1. monoclinic Mg₂Ge₂SbAs₃ (C2): r2SCAN meta-GGA hole mass (harmonic mean over directions) 0.167 m_e, energy of mixing from MgGeAs2 and MgGeSb2 in the I-42d structure 13.12 meV/atom
2. orthorhombic YScAl₂O₆ (Pmn2₁): DFT (PBEsol) hole mass (harmonic mean over directions) 1.071 m_e, shear modulus (Hill average) 119.0 GPa, Young's modulus (Hill average) 300.4 GPa, highest zone-centre vibration of the computed cell 721.1 cm⁻¹, energy of mixing from ScAlO3 and YAlO3 in the Pnma structure 13.39 meV/atom, Poisson's ratio (Hill average) 0.263
3. monoclinic BaSr₃Cu₂Si₄O₁₄ (Cm): r2SCAN meta-GGA (remark: doubtful) hole mass (harmonic mean over directions) 2.279 m_e
4. monoclinic Cs₂SrZn₂S₄ (C2/m): DFT (PBEsol) (remark: doubtful) hole mass (harmonic mean over directions) 0.818 m_e
5. trigonal Mg₂CdHf₃N₆ (P31m): DFT (PBEsol) hole mass (harmonic mean over directions) 0.497 m_e, energy of mixing from MgHfN2 and CdHfN2 in the P3m1 structure -4.242 meV/atom
6. trigonal PbZnSeTe (P3m1), 2D form, 2-layer: SOGGA hole mass (harmonic mean over directions) 1.005 m_e
7. rhombohedral Lu₆TeO₁₂ (R3̄): r2SCAN+D3(BJ) hole mass (harmonic mean over directions) 2.155 m_e
8. monoclinic Pb₂SeO₄F₂ (C2/c): r2SCAN meta-GGA hole mass (harmonic mean over directions) 1.244 m_e
9. monoclinic ordered GaSe₀.₅S₀.₅ (Pm), 2D form, 2-layer: TASK hole mass (harmonic mean over directions) 6.995 m_e
10. monoclinic In₄AlP₂Sb₃ (Cm): r2SCAN meta-GGA (remark: doubtful: the gap is so narrow that the bands may be inverted) hole mass (harmonic mean over directions) 0.287 m_e
11. monoclinic InGa₃TeSe₃ (Cm), 2D form, 2-layer: rVV10 hole mass (harmonic mean over directions) 0.266 m_e
12. rhombohedral CsLi₂BiBr₆ (R3̄): DFT-LDA hole mass (harmonic mean over directions) 1.984 m_e
13. monoclinic Al₂S₂Se (C2/m): DFT-LDA hole mass (harmonic mean over directions) 0.629 m_e
14. monoclinic W₃Se₅Te (Cm): GFN1-xTB (tight binding) (remark: doubtful: it relaxed to a cell whose proportions differ from the given one's by over 8%) hole mass (harmonic mean over directions) 0.898 m_e
15. monoclinic Ga₂AlAs₃ (Cc): DFT (PBEsol) hole mass (harmonic mean over directions) 0.156 m_e, shear modulus (Hill average) 40.95 GPa, Young's modulus (Hill average) 102.9 GPa, Poisson's ratio (Hill average) 0.256, Vickers hardness (empirical estimate) 6.184 GPa
16. orthorhombic Zn₂HgS₃ (Cmc2₁): r2SCAN meta-GGA hole mass (harmonic mean over directions) 0.376 m_e, shear modulus (Hill average) 27.25 GPa, Young's modulus (Hill average) 72.51 GPa, Poisson's ratio (Hill average) 0.330, longitudinal speed of sound in a polycrystal 4.418 km/s, transverse speed of sound in a polycrystal 2.224 km/s
17. Ga6Al4P8SbAs (Pm): mBEEF hole mass (harmonic mean over directions) 0.246 m_e
18. rhombohedral Cs₄ZnAs₂ (R3̄m): r2SCAN meta-GGA hole mass (harmonic mean over directions) 1.278 m_e
19. MgZn2O3 (Fmmm): DFT (PBEsol) (remark: doubtful: it relaxed to a cell whose proportions differ from the given one's by over 8%) hole mass (harmonic mean over directions) 0.900 m_e
20. Na3Cu3P2Se7S (P1): r2SCAN meta-GGA (remark: doubtful) hole mass (harmonic mean over directions) 0.926 m_e
21. KBiSSe (R3m): r2SCAN+rVV10 (remark: doubtful) hole mass (harmonic mean over directions) 1.609 m_e
22. Sb6SSe3Te5 (Cm): OFR2 (remark: doubtful: the gap is so narrow that the bands may be inverted) hole mass (harmonic mean over directions) 0.276 m_e
23. orthorhombic KNaPdS₂ (Cmc2₁): r2SCAN+D3(BJ)+SOC (remark: doubtful) hole mass (harmonic mean over directions) 2.401 m_e
24. monoclinic NaAuPbSe₂ (P2/c): BEEF-vdW hole mass (harmonic mean over directions) 0.549 m_e
25. monoclinic CrAsS₄ (C2/m): PBEsol+U+SOC (remark: doubtful) hole mass (harmonic mean over directions) 1.581 m_e
26. trigonal CsKSnF₆ (P3m1): DFT-LDA (remark: doubtful) hole mass (harmonic mean over directions) 2.138 m_e
27. monoclinic Sb₂SSeI₂ (Pm), 2D form, 2-layer: TASK hole mass (harmonic mean over directions) 1.155 m_e
28. monoclinic B₄PAsBiSb (Pm): mBEEF hole mass (harmonic mean over directions) 0.221 m_e
29. In2Ga2Se5Te (Cm): r2SCAN+D3(BJ) hole mass (harmonic mean over directions) 0.521 m_e
30. cubic Ba₄SO₃ (P4̄3m): DFT (PBEsol) (remark: doubtful) hole mass (harmonic mean over directions) 3.179 m_e
31. Sr2SiO4 (P21/m): r2SCAN+D3(BJ) (remark: doubtful) hole mass (harmonic mean over directions) 3.297 m_e
32. trigonal RbLiGeF₆ (P312): DFT (PBEsol) (remark: doubtful) hole mass (harmonic mean over directions) 8.249 m_e